Calculated properties

Formula	Space group	System	Functional	Remark	Result
Ge7Si	P21/m, no. 11	neutral germanium vacancy defect (site 2 of 7), calculated in a cell of 64 atoms	GFN1-xTB (tight binding)	-	theoretical energy gap between occupied and unoccupied states 0.000 eV
MgCoAs(110) surface	Pnma, no. 62	10.1 Å thick	r2SCAN	doubtful	total magnetic moment per atom 0.16 μ_B/atom
CoPt8	I4/mmm, no. 139	-	EAM (force field)	-	bulk modulus B 288 GPa
Co3Pd2Ni3	P3m1, no. 156	-	WC	-	mean density of states in a window of roughly ±0.4 eV centred on EF 1.176 states/eV per atom; spin polarization near EF -66.96 %; maximum spin magnetic moment on a single atom 1.839 Bohr magnetons
AgCu3Zn4	P4/mmm	Ga substituting for Cu (site 3 of 3), 1 in 12	r2SCAN	-	average of the 12 shortest interatomic distances from the doping site 2.650 angstrom; volume change per atom 1.116 %
YFeGe	I4/mmm	-	PBEsol	-	transverse wave speed cT in a polycrystalline solid 2.974 km s⁻¹; ΘD (elastic) 376.2 K
In9GaSn2	P4/mmm, no. 123	neutral antisite indium on the tin sublattice, calculated in a cell of 24 atoms	HSE06	-	mean density of states in a window of roughly ±0.4 eV centred on EF 0.434 states/eV per atom
Ca2Mg3Zn	R-3m, no. 166	substitutional tin impurity at the zinc site, sublattice concentration 1/4	PBEsol	-	substitutional energy -1.12 eV
Heusler GdPd2In(110) surface	-	9.5 Å thick	HSE06	-	vacuum work function 3.27 eV
Ti2VCN2	I4mm, no. 107	neutral nitrogen vacancy defect (next to 5 Ti and 1 V), calculated in a cell of 30 atoms	HSE06	-	mean density of states in a window of roughly ±0.4 eV centred on EF 0.320 states/eV per atom
CeRh2Sn2	P4/nmm, no. 129	-	HSE06	-	total magnetic moment per atom 0.20 μ_B/atom
Ni5AsTe2	I4/mmm, no. 139	2D sheet, 1 monolayer	r2SCAN+D3(BJ)	-	vacuum work function 4.22 eV